DFT results

Task: estimate the HSE06 + transition-state theory with a kT/h prefactor result for a C DB (C3≡C•, central C on a top-layer Si site) near the SiO2/4H-SiC interface (polar faces, model 4) (0.9 Å into the 4H-SiC from interface 1, the Si face, (0001), of 4H-SiC against SiO2, total charge 0, reaction: C• + H2O → C-OH + H) (remark: one path at one site in one model; not checked against measurements).
Answer: decadic logarithm of the forward rate constant in 1/s, corrected for zero-point energy, at 125 °C -14.2, decadic logarithm of the forward rate constant in 1/s, corrected for zero-point energy, at 400 °C -2.9, log10 of the backward rate constant in s⁻¹, including ZPE correction, at 125 °C 1.8 and log10 of the backward rate constant in s⁻¹, including ZPE correction, at 400 °C 6.6

Q: What does LC-ωPBE + transition-state theory with a kT/h prefactor give for a gallium dangling bond back-bonded to three nitrogen atoms near the interface of SiO2 on polar Al0.25Ga0.75N faces (0.6 Å into the Al0.25Ga0.75N from interface 1, the metal face, (0001), of Al0.25Ga0.75N against SiO2, total charge 0, reaction: Ga• + H2O → Ga-OH + H) (remark: one path at one site in one model; the released atom ends up bonded, not free; an end point may not be fully relaxed; may include a change elsewhere in the stack; more than one step, with one saddle converged; the reactants have a lower arrangement; no saddle lies above both ends; not checked against measurements)?
A: The decadic logarithm of the forward rate constant in 1/s, corrected for zero-point energy, at 125 °C is -8.9 and the decadic logarithm of the forward rate constant in 1/s, corrected for zero-point energy, at 400 °C is 0.3.

Q: What does HSE06 + transition-state theory with a kT/h prefactor give for regular network O atom close to the interface of amorphous HfO2 on amorphous In3GaZn2O8 (6.4 Å into the amorphous In3GaZn2O8 from interface 1, total charge +1, reaction: O-H → H on another O, sought towards the channel's middle) (remark: one path at one site in one model; an end point may not be fully relaxed; may include a change elsewhere in the stack; not checked against measurements)?
A: The decadic logarithm of the forward rate constant in 1/s, corrected for zero-point energy, at 125 °C is 10.1 and the decadic logarithm of the forward rate constant in 1/s, corrected for zero-point energy, at 400 °C is 11.5.

Task: estimate the HSE06 + transition-state theory with a kT/h prefactor result for a near-interface Si dangling bond with three O neighbours in SiO2/Si(001) (model 3) (3.6 Å into the amorphous SiO2 from interface 2, total charge 0, reaction: Si• + H2 → Si-H + H) (remark: one path at one site in one model; this method missed its lab check).
Answer: decadic logarithm of the forward rate constant in 1/s, corrected for zero-point energy, at 125 °C 8.6 and decadic logarithm of the forward rate constant in 1/s, corrected for zero-point energy, at 400 °C 10.6

Q: What does HSE06 + transition-state theory with a kT/h prefactor give for an O vacancy near the interface of amorphous SiO2 on amorphous InGaZnO4 (model 2) (1.8 Å into the amorphous SiO2 from interface 1, total charge 0, reaction: Si-Si + HCl → Si-Cl + H-Si) (remark: one path at one site in one model; may include a change elsewhere in the stack; not checked against measurements)?
A: The decadic logarithm of the forward rate constant in 1/s, corrected for zero-point energy, at 125 °C is 8.5, the decadic logarithm of the forward rate constant in 1/s, corrected for zero-point energy, at 400 °C is 10.5, the log10 of the backward rate constant in s⁻¹, including ZPE correction, at 125 °C is -31.6 and the log10 of the backward rate constant in s⁻¹, including ZPE correction, at 400 °C is -13.2.

Task: estimate the r²SCAN+rVV10 + transition-state theory with a kT/h prefactor result for the •Si≡Si3 defect near the HfO2/Si(001) interface (0.6 Å into the Si from interface 1, the upper (001) face of Si against HfO2, total charge 0, reaction: among the atoms of Si• + HF, a step that breaks Si-Si, Hf-F and O-H and forms Si-F, Si-H and O-Hf) (remark: one path at one site in one model; a more direct path may be much lower; an end point may not be fully relaxed; more than one step, with one saddle converged; not checked against measurements).
Answer: decadic logarithm of the forward rate constant in 1/s, corrected for zero-point energy, at 125 °C -4.3 and decadic logarithm of the forward rate constant in 1/s, corrected for zero-point energy, at 400 °C 3.0

Q: What does HSE06 + transition-state theory with a kT/h prefactor give for an O vacancy near the interface of HfO2/SiO2 on Si(001) (0.3 Å into the Si from interface 1, the upper (001) face of Si against SiO2, total charge 0, reaction: Si-Si + NH3 → Si-NH2 + H-Si) (remark: one path at one site in one model; not checked against measurements)?
A: The decadic logarithm of the forward rate constant in 1/s, corrected for zero-point energy, at 125 °C is -33.7, the decadic logarithm of the forward rate constant in 1/s, corrected for zero-point energy, at 400 °C is -14.4, the log10 of the backward rate constant in s⁻¹, including ZPE correction, at 125 °C is -3.3 and the log10 of the backward rate constant in s⁻¹, including ZPE correction, at 400 °C is 3.6.

Task: estimate the r²SCAN+rVV10 + transition-state theory with a kT/h prefactor result for a Si dangling bond (backed by three O) near the interface of SiO2 on Si0.5Ge0.5(001) strained to Si (3.6 Å into the amorphous SiO2 from interface 2, total charge 0, reaction: Si• + HCl → Si-Cl + H) (remark: one path at one site in one model; an end point may not be fully relaxed; not checked against measurements).
Answer: decadic logarithm of the forward rate constant in 1/s, corrected for zero-point energy, at 125 °C 9.5, decadic logarithm of the forward rate constant in 1/s, corrected for zero-point energy, at 400 °C 11.1, log10 of the backward rate constant in s⁻¹, including ZPE correction, at 125 °C 2.7 and log10 of the backward rate constant in s⁻¹, including ZPE correction, at 400 °C 7.1

Q: What does HISS + transition-state theory with a kT/h prefactor give for an O vacancy near the Al2O3/cation-terminated In0.5Ga0.5As(001) interface (5.8 Å into the amorphous Al2O3 from interface 1, the upper cation-terminated (001) face of In0.5Ga0.5As against Al2O3, total charge +2, reaction: H in the O vacancy + H on a nearby anion → the vacancy + H2) (remark: one path at one site in one model; not checked against measurements)?
A: The decadic logarithm of the forward rate constant in 1/s, corrected for zero-point energy, at 125 °C is 8.0 and the decadic logarithm of the forward rate constant in 1/s, corrected for zero-point energy, at 400 °C is 10.2.

Task: estimate the r²SCAN+rVV10 + transition-state theory with a kT/h prefactor result for an O vacancy in the near-interface region of crystalline monoclinic HfO2(001) on amorphous SiO2 (0.2 Å into the monoclinic HfO2 from interface 1, total charge 0, reaction: the O vacancy + H2 → 2 H on its cations) (remark: one path at one site in one model; not checked against measurements).
Answer: decadic logarithm of the forward rate constant in 1/s, corrected for zero-point energy, at 125 °C 3.0, decadic logarithm of the forward rate constant in 1/s, corrected for zero-point energy, at 400 °C 7.3, log10 of the backward rate constant in s⁻¹, including ZPE correction, at 125 °C -6.9 and log10 of the backward rate constant in s⁻¹, including ZPE correction, at 400 °C 1.4

Task: estimate the HSE06 + transition-state theory with a kT/h prefactor result for a-Al2O3/a-InGa3Zn2O8 interface with a nearby oxygen vacancy (1.9 Å into the amorphous Al2O3 from interface 2, total charge +2, reaction: H in the O vacancy + H on a nearby anion → the vacancy + H2) (remark: one path at one site in one model; not checked against measurements).
Answer: decadic logarithm of the forward rate constant in 1/s, corrected for zero-point energy, at 125 °C -0.1, decadic logarithm of the forward rate constant in 1/s, corrected for zero-point energy, at 400 °C 5.5, log10 of the backward rate constant in s⁻¹, including ZPE correction, at 125 °C 5.1 and log10 of the backward rate constant in s⁻¹, including ZPE correction, at 400 °C 8.6

Task: estimate the RPBE + transition-state theory with a kT/h prefactor result for a-Al2O3/a-In3GaZn2O8 interface with a nearby oxygen vacancy (1.7 Å into the amorphous In3GaZn2O8 from interface 2, total charge 0, reaction: the O vacancy + H2 → 2 H on its cations) (remark: one path at one site in one model; an end point may not be fully relaxed; not checked against measurements).
Answer: decadic logarithm of the forward rate constant in 1/s, corrected for zero-point energy, at 125 °C -3.4, decadic logarithm of the forward rate constant in 1/s, corrected for zero-point energy, at 400 °C 3.5, log10 of the backward rate constant in s⁻¹, including ZPE correction, at 125 °C 1.2 and log10 of the backward rate constant in s⁻¹, including ZPE correction, at 400 °C 6.2

Task: estimate the HSE06 + transition-state theory with a kT/h prefactor result for a regular Zn-O bond near the interface of amorphous HfO2 on amorphous InGaZnO4 (0.4 Å into the amorphous HfO2 from interface 1, total charge 0, reaction: Zn-O + H2O → Zn-OH + H-O) (remark: one path at one site in one model; not checked against measurements).
Answer: decadic logarithm of the forward rate constant in 1/s, corrected for zero-point energy, at 125 °C -3.3, decadic logarithm of the forward rate constant in 1/s, corrected for zero-point energy, at 400 °C 3.6, log10 of the backward rate constant in s⁻¹, including ZPE correction, at 125 °C -6.4 and log10 of the backward rate constant in s⁻¹, including ZPE correction, at 400 °C 1.7

Task: estimate the r²SCAN+rVV10 + transition-state theory with a kT/h prefactor result for the •Ga≡As3 defect near the HfO2/GaAs(110) interface (1.0 Å into the GaAs from interface 1, the upper (110) face of GaAs against HfO2, total charge 0, reaction: Ga• + H2 → Ga-H + H) (remark: one path at one site in one model; the H2 is bound to the site; the released atom ends up bonded, not free; not checked against measurements).
Answer: decadic logarithm of the forward rate constant in 1/s, corrected for zero-point energy, at 125 °C 5.1 and decadic logarithm of the forward rate constant in 1/s, corrected for zero-point energy, at 400 °C 8.5

Task: estimate the r²SCAN + transition-state theory with a kT/h prefactor result for regular network O atom close to the interface of amorphous HfO2 on amorphous InGaZn4O7 (2.0 Å into the amorphous InGaZn4O7 from interface 2, total charge +1, reaction: O-H → H on another O, sought towards the channel's middle) (remark: one path at one site in one model; the reactants have a lower arrangement; not checked against measurements).
Answer: decadic logarithm of the forward rate constant in 1/s, corrected for zero-point energy, at 125 °C 2.5 and decadic logarithm of the forward rate constant in 1/s, corrected for zero-point energy, at 400 °C 7.0

Task: estimate the HSE06 + transition-state theory with a kT/h prefactor result for a Ga dangling bond (backed by three N) near the interface of Al2O3 on Al0.25Ga0.75N(0001) (0.9 Å into the Al0.25Ga0.75N from interface 1, the Ga face, (0001), of Al0.25Ga0.75N against Al2O3, total charge 0, reaction: Ga-H + H2O → Ga-OH + H2) (remark: one path at one site in one model; not checked against measurements).
Answer: decadic logarithm of the forward rate constant in 1/s, corrected for zero-point energy, at 125 °C 4.7 and decadic logarithm of the forward rate constant in 1/s, corrected for zero-point energy, at 400 °C 8.3

Task: estimate the HSE06 + transition-state theory with a kT/h prefactor result for the arsenic dangling bond backed by two gallium atoms in the vicinity of the interface of Al$_{2}$O$_{3}$ with arsenic-terminated GaAs(001) (0.7 Å into the GaAs from interface 1, the upper As-terminated (001) face of GaAs against Al2O3, total charge 0, reaction: As• + H2 → As-H + H) (remark: one path at one site in one model; a route with other bond changes is lower; the released atom ends up bonded, not free; not checked against measurements).
Answer: decadic logarithm of the forward rate constant in 1/s, corrected for zero-point energy, at 125 °C 7.6 and decadic logarithm of the forward rate constant in 1/s, corrected for zero-point energy, at 400 °C 10.0

Task: estimate the HISS + transition-state theory with a kT/h prefactor result for an O dangling bond (backed by three Hf) near the interface of amorphous HfO2 on monolayer WS2 (1.4 Å into the amorphous HfO2 from interface 2, total charge 0, reaction: O-H + H′2 → O-H′ + HH′) (remark: one path at one site in one model; not checked against measurements).
Answer: decadic logarithm of the forward rate constant in 1/s, corrected for zero-point energy, at 125 °C -0.7, decadic logarithm of the forward rate constant in 1/s, corrected for zero-point energy, at 400 °C 5.1, log10 of the backward rate constant in s⁻¹, including ZPE correction, at 125 °C -0.7 and log10 of the backward rate constant in s⁻¹, including ZPE correction, at 400 °C 5.1

Q: What does RPBE + transition-state theory with a kT/h prefactor give for an N dangling bond (backed by three Ga) near the interface of Al2O3 on GaN(0001) (1.1 Å into the GaN from interface 2, the N face, (000-1), of GaN against Al2O3, total charge 0, reaction: among the atoms of N• + H2, a step that breaks N-H and forms N-H) (remark: one path at one site in one model; a more direct path may be much lower; not checked against measurements)?
A: The decadic logarithm of the forward rate constant in 1/s, corrected for zero-point energy, at 125 °C is 6.2, the decadic logarithm of the forward rate constant in 1/s, corrected for zero-point energy, at 400 °C is 9.2, the log10 of the backward rate constant in s⁻¹, including ZPE correction, at 125 °C is 6.2 and the log10 of the backward rate constant in s⁻¹, including ZPE correction, at 400 °C is 9.2.

Task: estimate the r²SCAN + transition-state theory with a kT/h prefactor result for ordinary Al–O bond in the vicinity of the interface of amorphous Al2O3 on amorphous InGaZn4O7 (1.3 Å into the amorphous Al2O3 from interface 2, total charge 0, reaction: among the atoms of Al-O + HF, a step that breaks Ga-O, In-O, Zn-F, Zn-O, O-Al, O-H, Al-O and Al-O and forms In-O, Zn-O, O-Al, O-H, O-Al, Al-O, Al-F and Al-F) (remark: one path at one site in one model; a more direct path may be much lower; more than one step, with one saddle converged; not checked against measurements).
Answer: decadic logarithm of the forward rate constant in 1/s, corrected for zero-point energy, at 125 °C -9.6, decadic logarithm of the forward rate constant in 1/s, corrected for zero-point energy, at 400 °C -0.2, log10 of the backward rate constant in s⁻¹, including ZPE correction, at 125 °C -4.2 and log10 of the backward rate constant in s⁻¹, including ZPE correction, at 400 °C 3.0

Q: What does RPBE + transition-state theory with a kT/h prefactor give for a regular Si-O bond near the interface of HfO2/SiO2 on Si0.75Ge0.25(001) strained to Si (0.5 Å into the amorphous SiO2 from interface 1, the upper (001) face of Si0.75Ge0.25 against SiO2, total charge 0, reaction: Si-O + H2O → Si-OH + H-O) (remark: one path at one site in one model; not checked against measurements)?
A: The decadic logarithm of the forward rate constant in 1/s, corrected for zero-point energy, at 125 °C is -19.7 and the decadic logarithm of the forward rate constant in 1/s, corrected for zero-point energy, at 400 °C is -6.1.

Task: estimate the HSE06 + transition-state theory with a kT/h prefactor result for a Si dangling bond (backed by three Si, a model of the Pb1 centre) near the interface of (001) silicon with a Si4O5N2 overlayer (1.0 Å into the Si from interface 2, total charge +1, reaction: Si-H + H in a bond of the channel → bare Si + H2) (remark: one path at one site in one model; the H2 is bound to the site; the reactants have a lower arrangement; this method missed its lab check).
Answer: decadic logarithm of the forward rate constant in 1/s, corrected for zero-point energy, at 125 °C 6.4 and decadic logarithm of the forward rate constant in 1/s, corrected for zero-point energy, at 400 °C 9.3

Q: What does HISS + transition-state theory with a kT/h prefactor give for an N vacancy near the interface of pseudomorphic Al0.25Ga0.75N on GaN(0001) (1.0 Å into the Al0.25Ga0.75N from interface 1, the Ga face, (0001), of GaN against Al0.25Ga0.75N, total charge +2, reaction: H in the N vacancy → the vacancy + H on a nearby anion) (remark: one path at one site in one model; not checked against measurements)?
A: The decadic logarithm of the forward rate constant in 1/s, corrected for zero-point energy, at 125 °C is -20.7 and the decadic logarithm of the forward rate constant in 1/s, corrected for zero-point energy, at 400 °C is -6.7.

Q: What does HSE06 + transition-state theory with a kT/h prefactor give for a Si dangling bond (backed by three Si, a centre of the Pb family) near the interface of SiO2/Si0.75Ge0.25(110) interface with the Si0.75Ge0.25 strained to Si (0.9 Å into the Si0.75Ge0.25 from interface 1, total charge 0, reaction: Si• + HF → Si-F + H) (remark: one path at one site in one model; the released atom ends up bonded, not free; not checked against measurements)?
A: The decadic logarithm of the forward rate constant in 1/s, corrected for zero-point energy, at 125 °C is 2.5, the decadic logarithm of the forward rate constant in 1/s, corrected for zero-point energy, at 400 °C is 7.0, the log10 of the backward rate constant in s⁻¹, including ZPE correction, at 125 °C is -0.5 and the log10 of the backward rate constant in s⁻¹, including ZPE correction, at 400 °C is 5.2.

Task: estimate the r²SCAN + transition-state theory with a kT/h prefactor result for an O vacancy near the interface of orthorhombic Hf0.5Zr0.5O2(100) on amorphous SiO2 (0.7 Å into the orthorhombic Hf0.5Zr0.5O2 from interface 1, total charge +1, reaction: H in the O vacancy → the vacancy + H on a nearby anion) (remark: one path at one site in one model; not checked against measurements).
Answer: decadic logarithm of the forward rate constant in 1/s, corrected for zero-point energy, at 125 °C -26.2, decadic logarithm of the forward rate constant in 1/s, corrected for zero-point energy, at 400 °C -10.0, log10 of the backward rate constant in s⁻¹, including ZPE correction, at 125 °C 8.6 and log10 of the backward rate constant in s⁻¹, including ZPE correction, at 400 °C 10.6

Task: estimate the HISS + transition-state theory with a kT/h prefactor result for silicon dangling bond with two N neighbors and one O neighbor, near the interface between Si(001) and Si2N2O (3.5 Å into the amorphous Si2N2O from interface 1, total charge 0, reaction: Si• + H2O → Si-OH + H) (remark: one path at one site in one model; the released atom ends up bonded, not free; not checked against measurements).
Answer: decadic logarithm of the forward rate constant in 1/s, corrected for zero-point energy, at 125 °C -0.9, decadic logarithm of the forward rate constant in 1/s, corrected for zero-point energy, at 400 °C 5.0, log10 of the backward rate constant in s⁻¹, including ZPE correction, at 125 °C -4.0 and log10 of the backward rate constant in s⁻¹, including ZPE correction, at 400 °C 3.1

Q: What does HSE06 + transition-state theory with a kT/h prefactor give for V_O near the SiO2/GaN interface on the polar faces of GaN (0.7 Å into the amorphous SiO2 from interface 1, the Ga face, (0001), of GaN against SiO2, total charge 0, reaction: the O vacancy + H2 → 2 H on its cations) (remark: one path at one site in one model; not checked against measurements)?
A: The decadic logarithm of the forward rate constant in 1/s, corrected for zero-point energy, at 125 °C is 8.2, the decadic logarithm of the forward rate constant in 1/s, corrected for zero-point energy, at 400 °C is 10.4, the log10 of the backward rate constant in s⁻¹, including ZPE correction, at 125 °C is -8.1 and the log10 of the backward rate constant in s⁻¹, including ZPE correction, at 400 °C is 0.7.

Task: estimate the RPBE + transition-state theory with a kT/h prefactor result for Ge dangling-bond defect of the Ge_2O≡Ge type near the interface of GeO2 on Ge(001) (0.9 Å into the Ge from interface 1, total charge 0, reaction: Ge-H + HF → Ge-F + H2) (remark: one path at one site in one model; not checked against measurements).
Answer: decadic logarithm of the forward rate constant in 1/s, corrected for zero-point energy, at 125 °C -3.1, decadic logarithm of the forward rate constant in 1/s, corrected for zero-point energy, at 400 °C 3.7, log10 of the backward rate constant in s⁻¹, including ZPE correction, at 125 °C -5.5 and log10 of the backward rate constant in s⁻¹, including ZPE correction, at 400 °C 2.2

Task: estimate the HSE06 + transition-state theory with a kT/h prefactor result for ordinary Al–O bond in the vicinity of the interface of amorphous HfO2 on amorphous Al2O3 (0.3 Å into the amorphous Al2O3 from interface 2, total charge 0, reaction: among the atoms of Al-O + H2, a step that breaks H-H and forms Hf-H, Hf-H and O-H) (remark: one path at one site in one model; a more direct path may be much lower; not checked against measurements).
Answer: decadic logarithm of the forward rate constant in 1/s, corrected for zero-point energy, at 125 °C -3.9, decadic logarithm of the forward rate constant in 1/s, corrected for zero-point energy, at 400 °C 3.2, log10 of the backward rate constant in s⁻¹, including ZPE correction, at 125 °C 7.7 and log10 of the backward rate constant in s⁻¹, including ZPE correction, at 400 °C 10.1

Q: What does r²SCAN+rVV10 + transition-state theory with a kT/h prefactor give for a regular In-O bond near the interface of amorphous HfO2 on amorphous In2O3 (1.1 Å into the amorphous In2O3 from interface 2, total charge 0, reaction: In-O + H2 → In-H + H-O) (remark: one path at one site in one model; an end point may not be fully relaxed; not checked against measurements)?
A: The decadic logarithm of the forward rate constant in 1/s, corrected for zero-point energy, at 125 °C is 10.3, the decadic logarithm of the forward rate constant in 1/s, corrected for zero-point energy, at 400 °C is 11.6, the log10 of the backward rate constant in s⁻¹, including ZPE correction, at 125 °C is 6.3 and the log10 of the backward rate constant in s⁻¹, including ZPE correction, at 400 °C is 9.2.

Q: What does r²SCAN+rVV10 + transition-state theory with a kT/h prefactor give for V_O near the Al2O3/Si(001) interface (0.2 Å into the amorphous Al2O3 from interface 1, the upper (001) face of Si against Al2O3, total charge 0, reaction: among the atoms of the O vacancy + H2, a step that breaks Si-Si, Al-O, O-Al, O-Al and H-H and forms Si-H, Si-H, Si-H and Al-H) (remark: one path at one site in one model; a more direct path may be much lower; not checked against measurements)?
A: The decadic logarithm of the forward rate constant in 1/s, corrected for zero-point energy, at 125 °C is -8.6, the decadic logarithm of the forward rate constant in 1/s, corrected for zero-point energy, at 400 °C is 0.4, the log10 of the backward rate constant in s⁻¹, including ZPE correction, at 125 °C is -1.0 and the log10 of the backward rate constant in s⁻¹, including ZPE correction, at 400 °C is 4.9.